Calculations on the reaction O-H* + O-HfCl3* → (O)2HfCl2* + HCl (later ligand exchange; following O-H* + HfCl4 → O-HfCl3* + HCl; the grafted Hf is bonded to two O and one OH of the surface) on hydroxylated ZrO2 (monoclinic) (001), 7.5 bridging OH/nm^2 (surface supercell of 1.07 nm²) with r2SCAN+rVV10 (remark: the saddle may be that of another motion) yield a TS distance between the H and Cl atoms that become bonded of 1.29 angstrom, a TS bond length of the O–H bond that is cleaved of 4.36 angstrom, a TS bond length of the Zr–Cl bond that is cleaved of 6.03 angstrom, a TS bond length of the Hf–Cl bond that is cleaved of 2.91 angstrom and a lower bound on the imaginary frequency of the transition state of 162 1/cm. Calculations on the recoil ejection of SiCl from the surface of Si(111) surface capped with one H per outermost atom and then modified by adding HCl at an areal density of 0.9 nm⁻² (entire SiCl fragment knocked perpendicularly away from the surface, initially held by 3 Si–Si bonds with its Si atom 2.24 Å lower than the highest atom, lateral cell area 1.15 nm², 0 K) with r2SCAN meta-GGA yield a mean length of its Si-Si bonds to the surface (before the kick) of 2.34 Å, a Si-Cl bond length within the group (before the kick) of 2.09 Å and a total Bader charge of the group before recoil of -0.16 e. With rev-vdW-DF2//r2SCAN+rVV10, we obtain for the reaction MoCl5 → MoCl4* + Cl* at a full inhibitor layer of acetic acid (bound by AcOH → C2H3O2* + ½ H2; 7.2 per nm²), less one molecule per cell, on pristine Pt(111) (supercell area of 1.67 nm²) (remark: not checked against measurements; the adsorbed precursor is ionized, so this holds only at about one per cell; the inhibitors move aside, over an unknown barrier) an activation barrier from the adsorbed state of 1.72 eV. Calculations on an O atom (bonded to 3 In; 3.81 Å from the defect) at an O vacancy (charge +2; the missing O was bonded to 3 In; nearest metals In at 2.2 Å, In at 2.4 Å, In at 2.6 Å, In at 3.2 Å and Zn at 3.3 Å) in amorphous InZnO_x (In/Zn = 2/1) with LAK on r2SCAN geometries (remark: such values missed their lab check; a learned potential made the glass) yield a ¹⁷O C_Q of 4.81 MHz.